rhombohedral Al7Ca3Cu2 [R-3m] (structure optimized with r2SCAN) was studied in HSE06 + Boltzmann transport with a constant relaxation time (remark: the same calculation in r2SCAN missed its lab check on Hall coefficients for a constant mean free path), where its ordinary weak-field Hall coefficient at 295 K (negative if electron-like) (field along a) equals 0.083 ×10⁻¹⁰ m³/C, its ordinary weak-field Hall coefficient at 295 K (negative if electron-like) (field along c) equals 2.42 ×10⁻¹⁰ m³/C and its ordinary weak-field Hall coefficient at 295 K (negative if electron-like) (averaged over directions) equals 0.862 ×10⁻¹⁰ m³/C.

tetragonal Hf2Pd [I4/mmm] (structure optimized with r2SCAN) was studied in r2SCAN + Boltzmann transport with a constant relaxation time (remark: this method missed its lab check on Hall coefficients for a constant mean free path), where its ordinary weak-field Hall coefficient at 295 K (negative if electron-like) (field along a) equals 2.28 ×10⁻¹⁰ m³/C, its ordinary weak-field Hall coefficient at 295 K (negative if electron-like) (field along c) equals -1.95 ×10⁻¹⁰ m³/C and its ordinary weak-field Hall coefficient at 295 K (negative if electron-like) (averaged over directions) equals 0.870 ×10⁻¹⁰ m³/C.